clean Cu2O(111) surface, surface Cu atom (bonded to H and O, and to Si of the adsorbate; 0.7 Å below the adsorbate-free surface's top heavy atom) beside reacted trisilylamine (split into H8NSi3 (on Cu and O) and H (on Cu)), surface coverage 0.81 nm⁻² / r²SCAN ΔSCF on r²SCAN+rVV10 geometries (remark: its lab check passed, but had no case like this; another termination may be more stable; the surface is metastable, as it has a lower form; other products may be lower; less sure for a transition metal in a compound) / Cu 2p3/2 relative binding energy (substrate line set to zero): 0.62 eV / initial-state Cu 2p3/2 chemical shift referenced to the substrate signal: 0.17 eV / final-state contribution to the Cu 2p3/2 core-level shift relative to the substrate peak: 0.45 eV